Simulation summary

* TmIn3(111) on top of Th3N4(0001): r²SCAN+rVV10 with HSE06 band edges (remark: this method failed a lab check: a barrier's change between two metals on one substrate; 4f levels left out) Ec − EF at the interface 0.77 eV, EF − Ev at the interface 1.47 eV
* GaAs1−xPx (x = 0.625)/In0.125Al0.875As0.875P0.125 interface, pseudomorphic on GaAs0.75P0.25(001): HSE06+SOC conduction-band offset (second layer minus the first layer) -0.257 eV, valence-band offset (first layer minus the second layer) 0.232 eV, calculated Eg(first layer) 1.836 eV, calculated Eg(second layer) 1.811 eV
* Sc3InN(110) on a SiSe2(010) substrate: r²SCAN+rVV10 (remark: this method failed a lab check: work of separation) interfacial work of separation 1.87 J/m2
* P2/c ScTaO4(110) on Fm-3m PbSe(110): r²SCAN+rVV10 with HSE06 band edges valence-band offset (film minus the substrate) -3.55 eV
* AlP(110)/GaP(110) heterojunction: r²SCAN+rVV10 (remark: this method missed its lab check) conduction-band offset (film minus the substrate) -0.48 eV
* Sb in place of Si at the interface of CoSi2(001) on Si(001), with half a plane of Co, 1.69×10¹⁴ per cm²: HSE06 hybrid DFT (remark: an idealized interface; the same calculation in r2SCAN failed its lab check) electron Schottky barrier height 0.80 eV, SBH for holes 0.36 eV
* tetragonal GeO2(110)/ThO2(110) heterojunction: r²SCAN+rVV10 with HSE06 band edges valence-band offset (film minus the substrate) -3.30 eV, conduction-band offset (film minus the substrate) -5.58 eV
* β-AlInxGa1−xO3 (x = 0.5)/β-(AlxGa1−x)2O3 (x = 0.25) interface, pseudomorphic on β-Ga2O3(−201): a dielectric-dependent hybrid+SOC (remark: this method failed a lab check: barrier for holes) valence-band offset (first layer minus the second layer) 0.237 eV
* β-Ga2O3(001) contacted by NiSi: r2SCAN meta-GGA energy per unit interface area 0.87 J/m2
* YRh2 on GaSb(110): r2SCAN meta-GGA energy per unit interface area 0.12 J/m2
* AlGaN2(0001) contacted by Cr: r2SCAN meta-GGA energy per unit interface area 1.71 J/m2
* SrHg(111) on a rhombohedral InSe(0001) substrate: r²SCAN+rVV10 shortest interatomic distance across the interface 3.00 Å, interface dipole (ID) -2.21 eV